Calculated properties

Ni4PtGa3 in Pmma
functional: r²SCAN
DOS at E_F with SOC: 0.56 per eV per atom

HoCoB5O10 in P2_1/c
functional: HSE06
remark: 4f levels left out
calculated minimum vertical gap between the valence and conduction bands: 5.05 eV

LaAg2Sn2 in I4/mmm
functional: r²SCAN
atomic volume: 24.7 Å³/atom

Sc6Ni2Sn in Immm
functional: r²SCAN
nearest-neighbour Ni–Ni distance: 2.46 Å
Sc–Ni nearest-neighbor distance: 2.50 Å
Sc–Sn nearest-neighbor distance: 2.89 Å

C16H18Cs2N4O12V2 in P-1
functional: HSE06
calculated minimum vertical gap between the valence and conduction bands: 2.64 eV
calculated band-gap energy (incl. SOC): 2.46 eV

CuAg5 in P4/mmm
functional: r²SCAN
heat of formation: 0.04 eV per atom

Ba2Pt6BP in R-3m
functional: r²SCAN
average QTAIM atomic volume of Ba: 22.8 Å^3
average QTAIM atomic volume of Pt: 20.5 Å^3
average QTAIM atomic volume of B: 7.5 Å^3
average QTAIM atomic volume of P: 14.5 Å^3

Sr2InSi2 in Cmmm
functional: r²SCAN
In 5s orbital occupancy per atom: 1.6
In 5s-band center vs. E_F (occupied states): -4.99 eV
In 5p orbital occupancy per atom: 2.4
In 5p-band center vs. E_F (occupied states): -1.56 eV
Si 3p orbital occupancy per atom: 3.3
Si 3p-band center vs. E_F (occupied states): -2.79 eV

Fe3Pd2Pt in Cmmm
functional: HSE06
calculated band gap E_g: 0.00 eV

C9H4FeN2O4 in P2_1/c
functional: r2SCAN+rVV10
net spin moment: 0.00 μB/atom

Sr4Pt3Au in Pmm2
functional: r²SCAN
Pt 5d orbital occupancy per atom: 9.5
Pt 5d-band center vs. E_F (occupied states): -2.46 eV
Au 5d orbital occupancy per atom: 9.8
Au 5d-band center vs. E_F (occupied states): -4.87 eV

Ir2PdZn9 in P4/mmm
functional: r²SCAN
N(E_F): 0.34 per eV per atom